Formula	Symmetry	Case	Method	Remark	Result
intermetallic Fe5Co	P-3m1	substitutional Zn impurity at the Fe site (site 2 of 5), doped with 10% zinc	PBEsol+SOC	doubtful: the cells may be in different spin or electronic states, so their differences needn't come from the stated change	density of states N(E) averaged over approximately EF ± 0.4 eV 1.379 states/eV per atom
BaSrAgCuO4	Pmmm	-	TASK	-	density of states N(E) averaged over approximately EF ± 0.4 eV 0.158 states/eV per atom
intermetallic Rh2CuAl	P4/mmm	substitutional Hg impurity at the Al site, 1 in every 8 substituted	r2SCAN+SOC	-	density of states N(E) averaged over approximately EF ± 0.4 eV 0.842 states/eV per atom
Ti3Cu3O	Fd-3m	Ge substituting for Cu (12-fold site), 1 in 12	r²SCAN	doubtful: the average over energy may be far from the value at the Fermi level itself, and can even change the other way	density of states N(E) averaged over approximately EF ± 0.4 eV 0.839 states/eV per atom
ordered Sn0.6Si0.4	Cm	-	GGA-PBEsol	-	density of states N(E) averaged over approximately EF ± 0.4 eV 0.099 states/eV per atom
intermetallic Rh3Co	P6_3/mmc	neutral Rh on the Co site, 24-atom supercell	r²SCAN	-	density of states N(E) averaged over approximately EF ± 0.4 eV 1.064 states/eV per atom; near-EF spin polarization -4.49 %; net spin magnetization integrated over the cell 21.76 Bohr magnetons; maximum site-projected spin moment 2.282 Bohr magnetons
intermetallic Ta5NbMo6	Immm	neutral Nb on the Ta site (site 1 of 3), 24-atom supercell	r2SCAN+SOC	-	density of states N(E) averaged over approximately EF ± 0.4 eV 0.725 states/eV per atom
NbMoCo4	P-3m1	-	HSE	-	density of states N(E) averaged over approximately EF ± 0.4 eV 0.530 states/eV per atom; near-EF spin polarization -14.24 %
BaZn2GeSi	I4mm	neutral Ge vacancy, 25-atom supercell	r²SCAN	-	density of states N(E) averaged over approximately EF ± 0.4 eV 0.232 states/eV per atom
silver selenide (Ag5Se4)	I4/m	-	r²SCAN	-	density of states N(E) averaged over approximately EF ± 0.4 eV 0.487 states/eV per atom
Ag4GeSb3Te8	R-3m	-	OFR2	-	density of states N(E) averaged over approximately EF ± 0.4 eV 0.308 states/eV per atom
hafnium molybdenum nitride (HfMoN2)	P-6m2	neutral native Hf interstitial, 32-atom supercell	EV93	-	density of states N(E) averaged over approximately EF ± 0.4 eV 0.376 states/eV per atom